Calculated properties

- 4H-CSi (space group P63mc, No. 186), W on the C site, 4H polytype, off-site W_C(h) resembling W_i next to V_C, charge state +3, 1 unpaired electron, phonon–free-carrier scattering excluded, averaged over directions: PBEsol (partly with r²SCAN force constants) + T-matrix and Boltzmann transport (remark: the same calculation in r2SCAN missed its lab check on dopants that give free carriers; the defect's scattering is probably a little low; leaves out scattering by the defect's spin or reorientation; from a small supercell, whose images affect the defect strongly) phonon thermal conductivity at 300 K and a defect density of 1 × 10¹⁷ cm⁻³ 417 W m-1 K-1, kL (300 K, defect conc. 1e18 cm⁻³) 363 W m-1 K-1, κ_lat(300 K) at a defect concentration of 1×10¹⁹ cm⁻³ 218 W m-1 K-1, lattice thermal conductivity at 300 K for a defect concentration of 1 × 10²⁰ cm⁻³ 79.8 W m-1 K-1
- GaInO4Zn (space group R3m, No. 160), W on the In site, ordered cell, 1 × 10²⁰ defects per cm³, each with charge +2 and 1 unpaired spin, no phonon scattering by free carriers: HSE06 (partly with r²SCAN force constants) + T-matrix and Boltzmann transport (remark: the same calculation in r2SCAN missed its lab check on dopants that give free carriers; the defect's scattering is probably a little low; leaves out scattering by the defect's spin or reorientation; the change in the bonds probably reaches beyond the atoms calculated; the real, disordered material conducts heat much less well) κL (⊥ c, 300 K) 21.3 W m-1 K-1, c-axis lattice thermal conductivity κL at 300 K 14.9 W m-1 K-1
- beta-Ga2O3 (space group C2/m), S on O's site, threefold (two octahedral Ga neighbors) O site, charge +2, S relaxed off the site, no free-carrier scattering, 1e20 defects/cm³, averaged over directions: HSE06 (partly with r²SCAN force constants) + T-matrix and Boltzmann transport (remark: the same calculation in r2SCAN missed its lab check on dopants that give free carriers; the defect's scattering is probably a little low) lattice thermal conductivity at 300 K with defect scattering from force-constant changes only 13.2 W m-1 K-1